First-principles data

r2SCAN+D3(BJ)-ATM run on δ-Pd2Al3, Ge_{Pd}, doped with 5.56% germanium finished: N(E) within ~0.4 eV of EF = 0.202 states/eV per atom
r2SCAN+D3(BJ)-ATM run on Pd4Si in Fdd2, Ge_{Si}, doped with 12.5% germanium (remark: doubtful: the cells may differ in a second way, such as a distortion that only some of them made, so their differences needn't come from the stated change) finished: N(E) within ~0.4 eV of EF = 0.430 states/eV per atom
HSE06 run on ordered ZrSb0.5As0.25P0.25 in P-3m1, Vac_{As}⁰, calculated in a cell of 32 atoms finished: N(E) within ~0.4 eV of EF = 0.378 states/eV per atom
r2SCAN+SOC run on Hf2Rh in Fd-3m, Hf_{Rh}⁰, calculated in a cell of 24 atoms finished: N(E) within ~0.4 eV of EF = 0.797 states/eV per atom
PBEsol+D3(BJ) run on MgCu4Bi in F-43m, Sn_{Bi}, doped with 25% tin finished: N(E) within ~0.4 eV of EF = 0.298 states/eV per atom
LDA run on SnPt3SSe7 in P3m1 finished: N(E) within ~0.4 eV of EF = 0.190 states/eV per atom
revTPSS run on Sn5Ge5Si2 in Pm finished: N(E) within ~0.4 eV of EF = 0.071 states/eV per atom
PBEsol+D3(BJ) run on Au4In5Sn3 in Fmm2, Vac_{Au}⁰, calculated in a cell of 24 atoms (remark: doubtful) finished: N(E) within ~0.4 eV of EF = 0.368 states/eV per atom
GGA-PBEsol run on Mn2CoPtNi8 in P2/m, Al substituting for Ni (site 2 of 5), 6.25% Al finished: N(E) within ~0.4 eV of EF = 1.318 states/eV per atom, spin polarization P close to the Fermi level = -6.39 %, net spin magnetic moment per cell = 21.63 μB, largest on-site spin moment = 2.981 μB
GAM run on HfZr3N4 in P4/mmm, O substituting for N (next to 6 Zr), 1 in 16 finished: N(E) within ~0.4 eV of EF = 0.355 states/eV per atom
GGA-PBEsol run on MgPt2Zn2Ga2 in R-3m, Vac_{Ga}⁰, calculated in a cell of 28 atoms finished: N(E) within ~0.4 eV of EF = 0.312 states/eV per atom
r²SCAN run on Ba8La in I4/mmm, Vac_{Ba}⁰ (next to 11 Ba and 1 La), calculated in a cell of 27 atoms finished: N(E) within ~0.4 eV of EF = 1.828 states/eV per atom
r²SCAN run on TaN in P-62m, Ca substituting for Ta (3-fold site), 1 in 18 finished: N(E) within ~0.4 eV of EF = 0.160 states/eV per atom
GGA-PBEsol run on Sr2TiTaO6 in Fm-3m finished: N(E) within ~0.4 eV of EF = 0.194 states/eV per atom
SCAN run on delta-AuSn finished: N(E) within ~0.4 eV of EF = 0.316 states/eV per atom
r2SCAN+rVV10 run on Ca3FeN3 in P63/m finished: N(E) within ~0.4 eV of EF = 0.226 states/eV per atom, largest on-site spin moment = 1.976 μB
r2SCAN+SOC run on SrMg4Ge3 in P4/mmm finished: N(E) within ~0.4 eV of EF = 0.137 states/eV per atom
HSE06 run on Ti3Cu2In3 in P-62m finished: N(E) within ~0.4 eV of EF = 0.406 states/eV per atom, spin polarization P close to the Fermi level = -48.63 %, largest on-site spin moment = 0.313 μB
r²SCAN run on V2NbMoTe8 in Pmm2, Va_{V}⁰ (site 2 of 2), calculated in a cell of 24 atoms finished: N(E) within ~0.4 eV of EF = 0.545 states/eV per atom, spin polarization P close to the Fermi level = 25.85 %, largest on-site spin moment = 1.097 μB
LDA run on Ca5SbP2 in Fmmm, Bi_{P}, 1/8 substitution finished: N(E) within ~0.4 eV of EF = 0.294 states/eV per atom
r²SCAN run on Y4PdGa12 in Im-3m, neutral N interstitial, 34-atom cell finished: N(E) within ~0.4 eV of EF = 0.256 states/eV per atom
HSE06 run on V2MoO6 in P42/mnm finished: N(E) within ~0.4 eV of EF = 0.441 states/eV per atom
HSE06 run on BaNb7O9 in P4/mmm, Ga_{Nb} (site 3 of 3), 1/14 substitution finished: N(E) within ~0.4 eV of EF = 0.148 states/eV per atom
r²SCAN run on W3Cu2Al4 in C2/m finished: N(E) within ~0.4 eV of EF = 0.585 states/eV per atom
HSE12s run on Ti2NAs in P63/mmc, Bi_{Ti}, 1/16 substitution finished: N(E) within ~0.4 eV of EF = 0.317 states/eV per atom
LDA run on Sc4As2SeS in P2/m, neutral As vacancy (site 1 of 2), 32-atom cell finished: N(E) within ~0.4 eV of EF = 0.467 states/eV per atom
optB88-vdW run on TaPt6Ga in P4/mmm, Mo substituting for Ta, 1 in 4 finished: N(E) within ~0.4 eV of EF = 0.484 states/eV per atom, spin polarization P close to the Fermi level = 11.56 %, net spin magnetic moment per cell = 1.256 μB, largest on-site spin moment = 0.841 μB
HSE06 run on ZrWN in P4/nmm, Vac_{N}⁰, calculated in a cell of 24 atoms finished: N(E) within ~0.4 eV of EF = 0.564 states/eV per atom
GGA-PBEsol run on W5Sn in Cmmm finished: N(E) within ~0.4 eV of EF = 0.699 states/eV per atom
r²SCAN run on C15 LaCo2 finished: N(E) within ~0.4 eV of EF = 0.945 states/eV per atom, maximum zone-centre vibrational frequency of the computational cell = 211.5 1/cm, largest on-site spin moment = 1.189 μB
HSE06 run on V2SnO6 in P-31m, Li_{i}⁰, calculated in a cell of 27 atoms finished: N(E) within ~0.4 eV of EF = 0.115 states/eV per atom, spin polarization P close to the Fermi level = 99.89 %, net spin magnetic moment per cell = 7 μB, largest on-site spin moment = 0.977 μB
HSE06 run on YSc2S3 in P-3m1, H_{i}⁰, calculated in a cell of 24 atoms finished: N(E) within ~0.4 eV of EF = 0.392 states/eV per atom